palladium zirconium tungsten selenide PdZrWSe6 (Cm) / r2SCAN+SOC (remark: doubtful: it includes the strain energy of another functional's geometry) / formation energy -0.71 eV atom⁻¹
NbMo2S5Se (Cm) / r2SCAN+D3(BJ) / formation energy -1.08 eV atom⁻¹
Fe8Co4Si3Ge (P-43m) / r²SCAN / formation energy -0.26 eV atom⁻¹
Co-Pt-Ni-Al compound CoPtNi2Al4 (P4mm) / HSE (remark: doubtful: it includes the strain energy of another functional's geometry) / formation energy -0.78 eV atom⁻¹
tantalum platinum selenide TaPtSe5 (Cmcm), sheet, 1 ML / PET-OMat-S (machine-learned potential) (remark: doubtful: it includes the strain energy of another functional's geometry) / formation energy -0.53 eV atom⁻¹
IrPt2S6 (C2/m) / MS1 (remark: doubtful: it includes the strain energy of another functional's geometry) / formation energy -0.27 eV atom⁻¹
yttrium aluminum silicide YAlSi2 (P-3m1) / MS1 (remark: doubtful: it includes the strain energy of another functional's geometry) / formation energy -0.39 eV atom⁻¹
GeS2 (P21/c) / LDA / formation energy -0.42 eV atom⁻¹ [measured: GeS2 (phase not stated): formation enthalpy = -125.4 kJ/mol, or -0.4332 eV/atom (298 K)]
lanthanum nickel oxide La2Ni2O5 (P42/m) / r²SCAN / formation energy -2.53 eV atom⁻¹
InGa2As2Sb (Cm) / r²SCAN / formation energy -0.35 eV atom⁻¹
barium silver fluoride BaAgF6 (C2/m) / HSE (remark: doubtful: it includes the strain energy of another functional's geometry) / formation energy -1.96 eV atom⁻¹
Cu3AgCd2Ge2S4Se4 (C2) / PBEsol+D3 (remark: doubtful: it includes the strain energy of another functional's geometry) / formation energy -0.33 eV atom⁻¹